DFT results

Formula, Symmetry, Case, Method, Result
WO3, "P21/c, no. 14", shear strain of +2.4% between the [001] and [010] directions, DFT (PBEsol), energy relative to the unstrained cell 1.026 meV/atom; shear stress 0.738 GPa
2H-SnS2, -, (10-10) in-plane biaxial strain of -1.6%, DFT (LDA), "energy relative to the unstrained cell 3.584 meV/atom; mean in-plane stress, positive in tension -1.568 GPa"